Simulation summary

Crystal  System  Method  Length of the new B-Ge bond in the product [Å]  Length of the new Cl-Si bond in the product [Å]
otherwise H-covered Si(001)-2×1  reaction BCl3(g) → BCl2* + Cl* (dissociative adsorption; BCl2 goes to the Ge atom and Cl to the Si atom) at the two atoms of one dimer (bare Si and bare Ge), 2.36 nm² cell  r2SCAN+rVV10  2.05  2.09